First-principles data

1. tetragonal CuTa$_3$Nb$_2$Ru$_6$ in P4mm: PBEsol single-crystal elastic constant C33 275.2 GPa, single-crystal elastic constant C44 83.74 GPa, Poisson's ratio (Voigt–Reuss–Hill average) 0.369, longitudinal wave speed c$_L$ in a polycrystal 5.154 km/s, aggregate shear-wave velocity V$_S$ 2.349 km/s, Debye temperature from elastic constants 319.2 K
2. orthorhombic CSe$_2$ in Cmce: PBEsol+SOC calculated E$_g$^dir 1.981 eV
3. triclinic C$_{50}$H$_{48}$N$_6$O$_2$ in P-1: SCC-DFTB+LJ (tight binding) (remark: doubtful) CBM effective mass 6.24 m_e
4. orthorhombic AgSn$_2$Se$_3$ in Immm, +1% biaxial strain in the (001) plane: r2SCAN electronic density of states near the Fermi level (within about 0.2 eV) 0.344 states/eV per atom, E$_{strained}$ − E$_{unstrained}$ 1.401 meV/atom, avg. in-plane stress (+ = tension) 0.934 GPa